Q: What does DFT-r2SCAN give for a free-standing 0.74 nm thick (111) film of NiAl in Pm-3m (9 atomic layers, both faces Al-terminated, with 7.1 H atoms/nm² adsorbed in an ordered layer on the top face) (remark: not checked against measurements)?
A: The surface binding energy per adsorbed H atom with respect to ½ H$_2$ (negative if favourable, not ZPE-corrected) is -0.41 eV.

Q: What does TASK give for a-HfO$_2$/a-In$_2$O$_3$ interface with a nearby oxygen vacancy (depth in a-In$_2$O$_3$ = 0.6 Å, relative to interface 1) (remark: one site in one model; a metastable level in HSE06; the glass itself may hold the carrier; the same calculation in HSE06 missed its lab check)?
A: The Fermi level above the amorphous In$_2$O$_3$ VBM at which charge states +1 and 0 have equal formation energy is 1.25 eV.

Q: What does ωB97M-V/SMD//B3LYP-D4 give for the wet-chemical oxidation of SiGe by aqueous peracetic acid as modeled at the Ge-H bond of the Ge(GeH$_3$)$_2$(SiH$_3$)-H cluster (etchant conc. 1 M, single-step oxidation, 3 added explicit H₂O) (remark: this method missed its lab check)?
A: The electronic energy ΔE of the prereaction complex referenced to the free reactants is -36.2 kJ mol⁻¹ and the electronic energy of the post-reactive complex measured from the reactants at infinite separation is -403.9 kJ mol⁻¹.

Q: What does B2GP-PLYP-D3(BJ)//ωB97X-D3(BJ) give for dissociative electron attachment to gas-phase TaCl$_3$I yielding I⁻ and TaCl$_3$ (remark: not checked against measurements; a ground state's spin is unsure)?
A: The thermochemical reaction threshold ΔE(0 K) is 0.18 eV.

Task: estimate the DFT-HSE06 result for Ni$_{Si}$ in 4H-SiC in P6$_3$mc, #186 (4H polytype, charge +1, spin 1/2, on the hexagonal site of Si, about Cs symmetry, nucleus: Ni with 4 C at 1.92 to 1.94 Å, part of the defect and with the most spin) (remark: not checked against measurements).
Answer: eQV_zz/h for ⁶¹Ni -39.9 MHz and EFG asymmetry (V$_{xx}$ − V$_{yy}$)/V$_{zz}$ 0.08

Q: What does r2SCAN + harmonic transition-state theory give for a near-interface dangling-bond defect on a C atom bonded to three Si atoms, in SiO$_2$ on the polar (0001)/(000-1) surfaces of 4H-SiC (0.8 Å into the 4H-SiC from interface 2, the C face, (000-1), of 4H-SiC against SiO2, total charge +1, reaction: C-H + H in a bond of the channel → bare C + H2) (remark: one path at one site in one model; an end point may not be fully relaxed; more than one step, with one saddle converged; only H's modes are counted; no tunnelling; the same calculation in HSE06 missed its lab check)?
A: The k$_H$/k$_D$ for the reverse reaction at 125 °C is 1.2 and the k$_H$/k$_D$ for the reverse reaction at 400 °C is 1.4.

Q: What does DFT-r2SCAN give for an O atom (bonded to 2 In and 1 Zn; 3.58 Å from the defect) at an O vacancy holding one H (charge +1; as H on metal; the missing O was bonded to 1 Ga and 2 Zn; nearest metals Zn at 1.7 Å, Zn at 1.8 Å, Ga at 2.6 Å, Zn at 3.1 Å and Ga at 3.2 Å) in amorphous 1:1:2 indium-gallium-zinc oxide (remark: such values missed their lab check; a learned potential made the glass)?
A: The NQCC C_Q for ¹⁷O is 5.24 MHz and the electric-field-gradient (EFG) asymmetry η is 0.62.

Task: estimate the r2SCAN+rVV10 result for the reaction Si-O + H2 → Si-H + H-O of one molecule with one Si-O bond in Si$_{32}$P$_4$O$_{74}$ model of phosphosilicate glass with one phosphorus atom per eight silicon atoms (in the product state after cleavage of one typical Si–O bond (length 1.62 Å, Si–O–Si angle 148°, Si center bound to 4 O, departing O to 2 Si)) (remark: the glass is a bond-switching model).
Answer: attacked-Si Bader charge 3.13 e, Bader effective charge of the departing O atom -1.47 e, Bader charge on the attacking H atom of the molecule -0.65 e and net Bader charge on the transferring H 0.66 e

Task: estimate the B2GP-PLYP-D3(BJ)//ωB97X-D3(BJ) result for the gas-phase dissociation SnCl3(OtBu) → SnCl3 + OtBu (remark: not checked against measurements).
Answer: bond dissociation energy (BDE) at 0 K 3.27 eV

Task: estimate the rev-vdW-DF2//r2SCAN+rVV10 result for the etch step (*Si)SiF3 + HCl(g) → *SiH + SiClF3(g) (HCl breaking the last Si-Si back bond; once the site has reacted with 2 HF) on Si(111) covered by 1 ML H (one per top Si atom) (1.15 nm² supercell) (remark: not checked against measurements; a better way to the gas may need less; other bonds change too; the product probably lies well above its usual form).
Answer: energy of the desorbed gaseous product relative to its adsorbed state 0.25 eV

Task: estimate the r2SCAN+rVV10 result for the reaction N-H* + Zr(NEtMe)4 → N-Zr(NEtMe)3* + HNEtMe (first ligand exchange) on β-Si$_3$N$_4$ (0001) surface with NH$_2$ and NH densities of 6.0 and 6.0 nm⁻², respectively (1.50 nm² supercell).
Answer: d(H–N) at the TS (bond formed) 1.28 Å, d(Zr–N) at the TS (bond formed) 2.42 Å, TS bond length of the N–H bond that is cleaved 1.34 Å, TS bond length of the Zr–N bond that is cleaved 2.25 Å and lower bound on the magnitude of the imaginary frequency at the transition state 1232 cm^-1

Task: estimate the r2SCAN+rVV10 result for Nb impurity replacing Hf at the 180° DW on (100) in the polar o-phase (Pca2_1) of HfO$_2$ (defect at (0, 0, 0) of the nonpolar prototype cell, charge state +1, one per 51 Å² of a wall that preserves the tetragonal pattern and polar-layer registry and moves with each O staying in its cation tetrahedron) (remark: not checked against measurements; depends on the cell's width).
Answer: energy barrier for moving the defect-free domain wall over the same wall area 0.308 eV